Simulation summary

tetragonal La$_2$PSe in #123, cell parameters taken from La$_2$AsSe / LDA (VWN) / density of states within about 0.2 eV of the Fermi level: 0.430 states/eV per atom / mean Fermi velocity: 6.057 10⁵ m/s
intermetallic MgHfRh₄Zn₂ in P4/mmm / r2SCAN+SOC / density of states within about 0.2 eV of the Fermi level: 0.344 states/eV per atom